Calculated properties

## anti-ReO3-type sodium nitride, neutral sodium vacancy (VNa), supercell size: 32 atoms
optB88-vdW results
near-Fermi-level density of states (DOS, window half-width ≈ 0.4 eV): 0.771 states/eV per atom

## CoTi₅ (#194)
WC results
near-Fermi-level density of states (DOS, window half-width ≈ 0.4 eV): 1.216 states/eV per atom